We ran ωB97X-D3(BJ) on the proton-transfer transition state of the gas-phase ligand exchange IrF6 + HN(CH3)2 → Ir(N(CH3)2)F5 + HF (quartet path) and found that its H-F distance (forming bond) is 0.97 Å and its H-F Mayer bond order (forming bond) is 0.85.

We ran RPBE on P-for-Ru substitution at the CSL interface of RuAl(110) and TiN(111) (Ti-terminated) (one solute atom per 1.64 nm², matched at 13:21 surface cells, rotated by 11.3°, TiN strained by 1.7% and -1.2%) (remark: the same calculation in r2SCAN missed its lab check; an idealized interface, with no sites tried inside the TiN; a lower, rearranged form isn't counted; the conductor would break within itself first) and found that its Rice-Wang change in the work of separation per solute atom (negative if embrittling) (solute on the RuAl fracture surface) is -1.16 eV.

When ZrNiAl-type LaPtSn (r2SCAN structure) is calculated with DFT (r2SCAN), the product ρλ of resistivity and mean free path (constant mean free path, along a) is 75.2 ×10⁻¹⁶ Ω m², the product ρλ of resistivity and mean free path (constant mean free path, along c) is 26.3 ×10⁻¹⁶ Ω m² and the product ρλ of resistivity and mean free path (constant mean free path, from the conductivity's mean over directions) is 46.4 ×10⁻¹⁶ Ω m².

We ran ωB97M-V//ωB97X-D3(BJ) on the gas-phase dissociative electron attachment e⁻ + TiCl3(NH3) → TiCl2(NH3) + Cl⁻ (remark: not checked against measurements) and found that its thermochemical threshold energy at 0 K is 0.83 eV.

When a primary O recoil in SiO2 (α-quartz structure, bonded to 2 Si, 180-atom cell at 0 K, kicked along [0.1 0.09 -0.19 1], 54° from pointing at a bonded neighbour, on a line that passes 1.3 Å from the Si atom 1.0 Å ahead, one trajectory after a recoil of 15.7 eV) is calculated with r²SCAN molecular dynamics, the potential energy over the perfect crystal's (at 2.45 fs) is 1.73 eV, the potential energy over the perfect crystal's (at 4.09 fs) is 3.58 eV, the potential energy over the perfect crystal's (at 5.8 fs) is 4.76 eV, the potential energy over the perfect crystal's (at 8.6 fs) is 5.75 eV, the potential energy over the perfect crystal's (at 12.76 fs) is 8.14 eV and the potential energy over the perfect crystal's (at 18.91 fs) is 10.52 eV.

When the gas-phase dissociative ionization e⁻ + Re(NMe2) → Re⁺ + NMe2 + 2 e⁻ is calculated with r²SCAN-D4//ωB97X-D3(BJ) (remark: not checked against measurements), the thermochemical threshold energy at 0 K is 9.75 eV.

When gaseous Mo(O)HCl (name: chlorohydridooxomolybdenum) is calculated with ωB97X-D3(BJ), the harmonic wavenumber (mode 1 of 6 in ascending order) is 172 cm-1, the harmonic wavenumber (mode 2 of 6 in ascending order) is 210 cm-1, the harmonic wavenumber (mode 3 of 6 in ascending order) is 406 cm-1, the harmonic wavenumber (mode 4 of 6 in ascending order) is 644 cm-1, the harmonic wavenumber (mode 5 of 6 in ascending order) is 1107 cm-1 and the harmonic wavenumber (mode 6 of 6 in ascending order) is 1896 cm-1.

We ran r²SCAN on r²SCAN+rVV10 geometries on a C atom (bonded to 3 H and Si; one of 4 alike) of intact adsorbed SiMe3(NHSiMe3) on bare cubic TaN(100), distorted (coverage 0.65 per nm²) (remark: the thin slab distorts; the surface is metastable, as it has a lower form; at best metastable, as a reacted form is lower) and found that its Bader charge of C (ground state) is -0.69 e and its range of the initial-state C 1s shifts over the like atoms (highest less lowest) is 0.11 eV.

When a freestanding 0.82-nm-diameter nanowire oriented along the [110] direction of WSi2 (I4/mmm) (18 atoms per repeat, as W6Si12) is calculated with DFT (r2SCAN) (remark: this method missed its lab check on elements' work functions; partly reconstructed from the ideal cut), the work function is 4.67 eV.

When the reaction O-H* + AlMe2(OiPr) → O-AlMe(OiPr)* + CH4 (AlMe2(OiPr) = isopropoxodimethylaluminium) at a full inhibitor layer of bis(dimethylamino)dimethylsilane (bound by SiMe2(NMe2)2 + H* → SiC4H12N* + C2H7N; 1.8 per nm²) on amorphous Al2O3 with 7.2 OH per nm² (1.11 nm² cell) is calculated with optB88-vdW//r²SCAN+rVV10 (remark: not checked against measurements; one patch of a glass that a learned potential made; the slab has a lower form), the transition-state energy (relative to the separated reactants) is -0.98 eV, the activation barrier (from the adsorbed state) is 0.99 eV, the shift of the transition-state energy by the inhibitor (inhibited less uninhibited surface, each at its best site) is 0.83 eV, the reaction energy (from the separated reactants to the adsorbed products) is -2.96 eV and the reaction energy (from the separated reactants to the separated products) is -2.60 eV.

We ran DFT (LDA) on wurtzite AlN:La with 25% cation substitution and La columns running along the c axis (stress-free, Al36La12N48 cell, single domain) (remark: not checked against measurements) and found that its piezoelectric constant e33 is 0.96 C/m², its piezoelectric constant e31 is -0.45 C/m², its piezoelectric constant e15 is -0.57 C/m² and its piezoelectric constant e31,f of a clamped film is -0.70 C/m².

When a surface Ru atom (bonded to 9 Ru, and to 2 C of the adsorbate; level with the adsorbate-free surface's top heavy atom; one of 2 alike) beside intact adsorbed MgCp2 on adsorbate-free Ru(0001) (coverage 0.99 per nm²) is calculated with PBEsol ΔSCF on r²SCAN+rVV10 geometries (remark: its lab check passed, but had no case like this; partly dissociated, with a bond stretched by over 18%), the core-level Ru 3d5/2 binding energy (from the Fermi level, calibrated to one measured line) is 279.76 eV and the core-level Ru 3d5/2 binding-energy shift (relative to the substrate's own line) is -0.23 eV.

When the splitting of adsorbed H2 into 2 adsorbed hydrogen atoms on the rhodium (111) surface carrying 3.0 CH2CHCH2 species per square nanometer (1.01 nm² cell) is calculated with harmonic transition-state theory on RPBE//rev-vdW-DF2 (remark: an adsorbed state may be short-lived; it may split as it lands), the log10 of the forward rate constant in s⁻¹ (200 °C) is 11.7, the log10 of the forward rate constant in s⁻¹ (300 °C) is 11.9 and the log10 of the forward rate constant in s⁻¹ (400 °C) is 12.0.

When a nitrogen atom occupying an oxygen lattice site (N_{O}) in monoclinic HfO2 (in its lowest form at each charge) is calculated with DFT (r2SCAN) (remark: not checked against measurements), the relaxation volume (charge -1, Fermi level at the valence band top) is 3.2 Å³, the relaxation volume (charge -1, Fermi level at the conduction band bottom) is 2.4 Å³, the slope of the formation energy with tensile biaxial strain in the (001) plane (charge -1, Fermi level at the valence band top) is -55 meV/% and the slope of the formation energy with tensile strain under uniaxial stress along [100] (charge -1, Fermi level at the valence band top) is -59 meV/%.

When cyclo[C(CCH)CCCHCH]* on Ir(211) is calculated with RPBE//rev-vdW-DF2 (remark: the same calculation in rev-vdW-DF2 missed its lab check), the formation energy (against CH4(g) and H2(g)) is 9.73 eV.

We ran hybrid DFT (HSE06) on extra H atom at an interstitial site near the amorphous HfO2/amorphous InGa3Zn2O8 interface (3.8 Å into the amorphous HfO2 from interface 2, bonded to 1 O at charge +1, bonded to 3 Hf at charge -1) (remark: one site in one model; one charge is only metastable; includes a wider rearrangement of the stack; this method missed its lab check) and found that its transition level above valence band of amorphous InGa3Zn2O8 (+1/-1) is 3.72 eV, its transition level below conduction band of amorphous InGa3Zn2O8 (+1/-1) is -0.86 eV, its transition level above valence band of amorphous HfO2 (+1/-1) is 3.63 eV and its transition level below conduction band of amorphous HfO2 (+1/-1) is 1.93 eV.